Calculated properties

One impact of a neutral 15 eV Ar atom on bare amorphous Al2O3 (incident along the normal, on a line that passes 0.79 Å from O 0.6 Å below the top and 0.88 Å from Al 1.2 Å below the top, slab at 0 K, depths below the host's highest atom, negative above it) was studied in r²SCAN molecular dynamics (remark: one trajectory, not a mean; a learned potential made the glass), where its nearest-neighbor distance d_NN of the projectile at 70.8 fs equals 2.90 Å, its nearest-neighbor distance d_NN of the projectile at 93.1 fs equals 3.34 Å and its nearest-neighbor distance d_NN of the projectile at 117.1 fs equals 3.71 Å.